Calculated properties

SrRuGe in P4/nmm / r²SCAN+rVV10 / theoretical band gap E_g: 0.0 eV